Cu6OF11 [P1]; DFT (r2SCAN); other spins edge below the valence band top: 0.09 eV; other spins edge above the conduction band bottom: 0.71 eV
C9H13NOS2 [P21/m]; r2SCAN+rVV10; electron mass (along a): 5.8 m_e; electron mass (along b): 8.7 m_e
Ba1 Ca2 La1 Ru1 [P4/mmm]; DFT (r2SCAN); states at the Fermi level: 0.68 per eV per atom
PbGeI4 [C2/m]; r2SCAN+rVV10; electron mass within layers: 0.27 m_e; electron density of states mass: 0.53 m_e; effective density of conduction states at 300 K: 9.7e+18 per cm³; distance to the next conduction band: 0.38 eV; hole mass: 1.2 m_e; hole mass within layers: 1.4 m_e
BaMgGa2Al [I-4m2]; DFT (r2SCAN); mean interband ε2 from 800 to 2500 nm: 25
Y3Rh2PtZn3 [P-62m]; DFT (r2SCAN); states at the Fermi level per eV per atom of its element (Y 4d): 0.81; states at the Fermi level per eV per atom of its element (Rh 4d): 0.39; states at the Fermi level per eV per atom of its element (Pt 5d): 0.15; states at the Fermi level per eV per atom of its element (Zn 3d): 0.011
Fe2 S4 V1 [Cm]; DFT (r2SCAN); mean Bader charge (Fe): 1.20 e; mean Bader charge (V): 1.48 e; mean Bader charge (S): -0.97 e
Cl14 Cs6 Mn3 [P3]; r2SCAN+U+rVV10; formation energy: -1.85 eV per atom
Co1 Ir2 [P-3m1]; DFT (r2SCAN); volume: 13.3 Å³ per atom
C1 Ce8 Cl4 N3 [R-3m]; DFT (r2SCAN); nearest neighbours (Ce–N): 2.51 Å; nearest neighbours (Ce–C): 2.55 Å; nearest neighbours (Ce–Cl): 3.04 Å
Bi12O16(PO4) [I23]; DFT (r2SCAN); states at Fermi level with spin-orbit coupling: 0.17 per eV per atom
CsZnF4 [C2/c]; DFT (r2SCAN); electrons per atom (filled shells, Cs 5p): 6.0; band centre from the valence band top (filled shells, Cs 5p): -4.30 eV; electrons per atom (filled shells, Zn 3d): 9.6; band centre from the valence band top (filled shells, Zn 3d): -4.49 eV; electrons per atom (filled shells, F 2p): 5.7; band centre from the valence band top (filled shells, F 2p): -1.48 eV